First-principles data

Formula; Symmetry; Case; Method; Remark; Result
Au8ZnAl2; P-1; -; GGA-PBEsol; -; lowest Γ-point phonon frequency excluding acoustic modes (imaginary reported as negative) 37.67 1/cm
Ga7NAs6; I-4m2; Al substituting for Ga (site 2 of 4), 1 in 14; GGA-PBEsol; -; substitution energy E_sub -0.20 eV
TaFe4Cd; F-43m; -; GGA-PBEsol; -; "unit cell dimension a 6.744 Å; crystal density 11.19 g/cm³; nearest-neighbor distance averaged over all atoms 2.520 Å; average distance d_avg from Fe to the 6 nearest atoms 2.384 Å"
SrCa2ZnN; Pmmm; Na_Sr defect, 1 in 6; r²SCAN+D3(BJ); -; DOS within ~0.4 eV of EF 0.633 states/eV per atom
copper(II) tantalate (CuTa2O6); P-1; (100) slab, 3.6 Å film; HSE06 hybrid DFT; not the ground state; "nearest-neighbor distance averaged over all atoms 1.853 Å; z_max − z_min of the slab's atomic positions 2.455 Å; shortest interatomic distance 1.808 Å"
γ-Y2Si2O7; P21/c; Cd substituting for Y, 1 in 8; AM05; -; "computed maximum gap around the Fermi energy 4.593 eV; computed E_LUMO − E_HOMO 0.000 eV"
Fe2PtAu; -; (110) film, about 8 Å thick, with Ag for the outermost Au; v2-sregTM; -; "DOS within ~0.2 eV of EF 0.704 states/eV per atom; spin polarization P close to the Fermi level -55.03 %; largest atomic spin magnetic moment 3.084 Bohr magnetons"
Sr2ZrMnO6; Fm-3m; K_Sr defect, 1 in 8; r2SCAN meta-GGA; not the ground state; "computed maximum gap around the Fermi energy 2.300 eV; computed E_LUMO − E_HOMO 0.000 eV"